NbMoS4 [P-6m2, no. 187]; GFN1-xTB (tight binding); mean atomic volume 17.0 Å^3/atom
Hf4Pt2AlGa [Pmmm, no. 47], (1+1) SL; MACE-MPA-0 (machine-learned potential); modulus of rigidity (Hill average) 47.90 GPa; VRH Young's modulus 129.0 GPa; isotropic Poisson ratio (VRH) 0.346; vL (polycrystal) 3.868 km s⁻¹; polycrystalline transverse sound velocity 1.875 km s⁻¹; elastic Debye temperature θD 238.1 K
Pb2Si2CGe3 [Pmm2, no. 25]; r2SCAN; heat of formation 0.36 eV atom⁻¹
TaNbC [P3m1]; RPBE; computed energy band gap 0.00 eV
platinum diselenide, 2D sheet; HSE06; VBM depth below vacuum 6.12 eV
ScVAl2Sb2 [F222]; LDA; near-Fermi-level density of states (DOS, window half-width ≈ 0.4 eV) 0.595 states/eV per atom
Ag3Au3InSn [P-6m2, no. 187], (1+1) SL; r2SCAN+D3(BJ) (remark: doubtful: the average over energy may be far from the value at the Fermi level itself, and can even change the other way); near-Fermi-level density of states (DOS, window half-width ≈ 0.4 eV) 0.281 states/eV per atom
AgAlSeS [P-4, no. 81], (2+2) SL; PET-OMAD-S (machine-learned potential); heat of formation -0.66 eV atom⁻¹